At the r2SCAN + a Boltzmann-Landauer line model level, a polycrystalline L12 Al3Sc interconnect line with a 0.5 nm nonconducting liner (2:1 depth:width trench, 295 K, diffuse surface scattering, grain length = wire width) (remark: not checked against measurements; some of the line model's inputs missed their lab checks; the grain boundaries' resistance may depend on the cell) shows a normalized line resistance R/L for a 8 nm trench width of 4210 Ω/μm, a normalized line resistance R/L for a 10 nm trench width of 2110 Ω/μm, a normalized line resistance R/L for a 15 nm trench width of 630 Ω/μm, a normalized line resistance R/L for a 20 nm trench width of 277 Ω/μm and a normalized line resistance R/L for a 50 nm trench width of 24.0 Ω/μm.
At the HSE06//r2SCAN+rVV10 level, a rearranged form of α-cristobalite SiO2(101) with NH2 (1.63 nm² surface cell) (remark: the surface is metastable, as it has a lower form) shows an E_HOMO of the slab's top half (vs. vacuum level) of -6.72 eV and a conduction band minimum of the slab's upper half relative to vacuum of -0.58 eV.
According to r²SCAN, an O atom (bonded to 2 Ga and 1 Zn at 1.83 to 1.95 Å) in amorphous InGaZnO4 cooled from the melt at 270 K/ps (quenched structure 4, no defects) (remark: such values missed their lab check; a learned potential made the glass) has a ¹⁷O quadrupolar coupling constant C_Q of 5.73 MHz and a quadrupolar asymmetry parameter ηQ of 0.73.
According to RPBE, diffusion of Cr through the fcc Au lattice (remark: the same calculation in r2SCAN missed its lab check) has a Q (formation + migration) of 1.09 eV.
According to rev-vdW-DF2, the elementary step MoO2Br2* + H* ⟶ MoO2Br* + HBr* on H-precovered Mo(110) at 10.7 H per nm² (surface cell area 1.12 nm²) (remark: this method missed its lab check on clean surfaces' barriers; only an estimate, as no saddle converged; the clean surface's value is doubtful) has a coverage-induced shift of the transition-state energy from its clean-surface value, both relative to the gas phase of 1.82 eV.
According to HSE06, Au on Si's site in β-Si3N4 [P63/m] (charge -2, spin 1/2, about C1 symmetry, nucleus: Si with 4 N at 1.67 to 1.75 Å, 3.14 Å from the atom with the most spin) (remark: the isotropic part lacks core polarization) has a weakest principal silicon-29 hyperfine coupling of -1.06 MHz, a ²⁹Si principal hyperfine coupling constant (intermediate in magnitude) of 5.13 MHz and a silicon-29 hyperfine interaction along the principal axis of strongest coupling of 5.56 MHz.
At the DD-PBE0 on HSE06 geometries level, rhodium in an interstitial position (Rh(i)) in diamond cubic Si (charge 0, spin 1/2, about C2v symmetry, nucleus: Si with 4 Si at 2.36 to 2.39 Å and 1 Rh at 2.73 Å, 2.73 Å from the atom with the most spin, mean of 4 alike) (remark: sensitive to the k-mesh; rough, as it's sensitive to the k-mesh; the isotropic part lacks core polarization) shows an isotropic part of the ²⁹Si hyperfine tensor of -7.14 MHz and an anisotropic HF interaction constant b for ²⁹Si (defined by A∥ = a + 2b) of -2.92 MHz.
According to transition-state theory on optB88-vdW//r2SCAN+rVV10, the reaction SiH4 → SiH3* + H* on amorphous Al2O3 with 7.2 OH/nm² (lateral cell area 1.11 nm², under 10 Pa of gas) (remark: r2SCAN+rVV10 missed its lab check on sticking probabilities; includes a surface proton's move; one patch of a glass that a learned potential made; the slab has a lower form; with estimated vibrations) has a decadic logarithm of the rate coefficient in s⁻¹ for reaction out of the adsorbed state at 250 °C of 0.8.
At the r2SCAN+rVV10 level, Co on In's site in In3AlAs4 [P-43m] (an ordered alloy) shows a r_min(Co–As), charge state q = -1 of 2.39 Å and a displacement of Co from the lattice site in charge state -1 of 0.00 Å.
At the r2SCAN+rVV10 level, the reaction Hf* + NH3(g) → Hf(NH3)* at a top Hf atom (originally bonded to 5 F and 1 O) on amorphous HfO2 (6.7 F nm⁻²) (1.19 nm² surface cell) (remark: not checked against measurements; a state may be metastable; one patch of a glass that a learned potential made; the surface is metastable, as it has a lower form) shows an energy of reaction for ligand uptake of -1.51 eV.
According to HSE06, P21/c HfO2 with 9.38% of the cations replaced by Ga and 9.38% by P (fully relaxed, single Hf26Ga3P3O64 SQS) (remark: not checked against measurements) has a shortest axis of the pseudocubic unit cell of 5.079 Å, an intermediate pseudocubic lattice constant of 5.197 Å and a longest cell edge in the pseudocubic setting of 5.356 Å.
At the HSE06 on r2SCAN geometries level, an O atom (bonded to 2 Ga and 1 Zn; to 1 Ga and 2 Zn without the defect; 2.53 Å from the defect) at interstitial H (charge -1; as H on metal; nearest metals Zn at 1.6 Å, In at 2.2 Å, Ga at 2.2 Å, Ga at 3.3 Å and Zn at 3.6 Å) in a-InGaZnO (In:Ga:Zn = 1:2:1) (remark: such values missed their lab check; a learned potential made the glass; usually not the lowest form at this charge; includes a lasting rearrangement of the glass) shows a ¹⁷O quadrupolar coupling constant C_Q of 5.38 MHz.
According to rev-vdW-DF2, the reaction C2H4* → 2 CH2* on N/Ti-terminated TiN(100) has a C–C separation in the transition state of the bond undergoing scission of 2.94 Å, a ν‡ (magnitude of the imaginary frequency, fixed slab) of 117 1/cm, a net Bader charge of the adsorbate at the transition state of -1.25 e and a ZPE correction to the forward barrier of -0.18 eV.
At the RPBE//r2SCAN+rVV10 level, a full inhibitor layer of N,N-dimethylaniline (bound by PhNMe2 → C8H10N* + ½ H2) on bare Cu(111) (1.48 nm² cell, 2.0 molecules per nm²) (remark: r2SCAN+rVV10 missed its lab check on layers' densities and losses; the full layer is unfavourable at 200 °C and 100 Pa; this layer may not form) shows a mean ΔEr per molecule of 1.65 eV and an energy change on re-adsorption of the most loosely bound inhibitor molecule of 1.51 eV.
At the harmonic transition-state theory on rev-vdW-DF2 level, Cp(ads) → cyclo[CCHCHCHCH](ads) + H(ads) on the Ru(10-15) surface (remark: this method missed its lab check on barriers) shows a log10 k_fwd (s⁻¹) at 200 °C of 10.3, a log10 k_fwd (s⁻¹) at 300 °C of 10.8, a log10 k_fwd (s⁻¹) at 400 °C of 11.2 and a log10 of the backward rate constant in site⁻¹ s⁻¹ at 300 °C and unit coverages of 6.8.
At the RPBE level, the Al-rich 1/2[1 -1 1](1 1 1) APB in CsCl-type ScAl (remark: not checked against measurements) shows an areal energy of the APB, μ_Al equal to the energy per atom of elemental Al of 0.404 J m-2.
At the r²SCAN level, an O atom (bonded to 1 In and 2 Zn; 3.25 Å from the defect) at an O vacancy holding one H (charge +1; as H on metal; the missing O was bonded to 2 In and 2 Zn; nearest metals Zn at 1.8 Å, In at 2.2 Å, In at 2.4 Å, Zn at 2.6 Å and Zn at 3.0 Å) in a-In-Zn-O (cation ratio In:Zn = 1:3) (remark: not checked against measurements; a learned potential made the glass; without the cell's charged background, about 0.2 eV higher per unit of positive charge; with the core hole its sign may differ) shows a ΔEB(O 1s, initial state) with respect to the pristine-film O average of -0.16 eV and an initial-state contribution to the O 1s binding energy shift, referenced to the same atom with no defect present of -0.02 eV.
According to transition-state theory on ωB97M-V//r2SCAN+rVV10, the reaction [C4H9S]* + HfCl4 → Cl* + [C4H9S]HfCl3 at a full inhibitor layer of butanethiol (bound by BuSH + OH* → C4H9S* + H2O; 3.1 per nm²) on amorphous Ta2O5 with 4.7 OH per nm² (1.27 nm² cell, gas at 10 Pa) (remark: not checked against measurements; a lower path may exist; from a constrained structure, not a true saddle; in the adsorbed product the ligand only bridges to the surface; one patch of a glass that a learned potential made; the product can fall back, so it assumes a further step that takes 1 s; the products lie above the transition state; the slab has a lower form; the top may be a constrained point on the way into the layer; with estimated vibrations) has a log10 of the site-normalised net rate (s⁻¹) at 150 °C, parallel reactions not considered of -7.5, a log10 of the site-normalised net rate (s⁻¹) at 250 °C, parallel reactions not considered of -4.9 and a log10 of the site-normalised net rate (s⁻¹) at 350 °C, parallel reactions not considered of -1.1.
According to PBEsol at r2SCAN's lattice, the complex formed by oxygen on the nitrogen site and germanium on the gallium site (O(N)–Ge(Ga)) in hexagonal GaN (q = 0, point group Cs) has an average O–Ga bond length over 3 bonds to the defect O of 1.892 Å.
According to binary-encounter-Bethe (BEB) theory on Hartree-Fock orbitals with an ωB97M-V threshold, gaseous SnH2(OH) (name: dihydrido(hydroxo)tin) (remark: not checked against measurements) has a σ_ion (total, electron impact, 10 eV) of 0.244 Å², a σ_ion (total, electron impact, 12 eV) of 0.539 Å², a σ_ion (total, electron impact, 15 eV) of 1.35 Å², a σ_ion (total, electron impact, 20 eV) of 2.83 Å², a σ_ion (total, electron impact, 30 eV) of 4.84 Å² and a σ_ion (total, electron impact, 50 eV) of 6.24 Å².
According to binary-encounter-Bethe (BEB) theory on Hartree-Fock orbitals with an ωB97M-V threshold, gaseous RhH(PF3)2 (name: hydridobis(trifluorophosphine)rhodium) (remark: not checked against measurements; Hartree-Fock's electronic state may differ from DFT's) has a maximum total EI cross section of 15.6 Å² and an E(σ_max) for electron-impact ionization of 104 eV.
At the a collision-limit estimate on CCSD(T)//PBE0-D3(BJ) level, the gas-phase reaction RuCp2 → RuCp + Cp (remark: not checked against measurements) shows a log10(k∞,max/s⁻¹) at 200 °C of -45.3, a log10(k∞,max/s⁻¹) at 300 °C of -33.5 and a log10(k∞,max/s⁻¹) at 400 °C of -25.3.
At the RPBE//rev-vdW-DF2 level, the reaction COOH* → CO2* + H* on Si-terminated C49-TiSi2(021) (axes a < c < b) (remark: not checked against measurements) shows a ΔrE for separately adsorbed species of -0.10 eV.
According to optB88-vdW//r2SCAN+rVV10, the reaction MoCp2H2 → MoH(C5H5)2* + H* (MoCp2H2 = bis(cyclopentadienyl)dihydridomolybdenum) on clean (0001) facet of Co (0.84 nm² supercell) (remark: r2SCAN+rVV10 missed its lab check on barriers; crowded by its periodic images; the adsorbed molecule has a nearly broken bond) has a surface reaction barrier starting from the adsorbed state of 0.45 eV.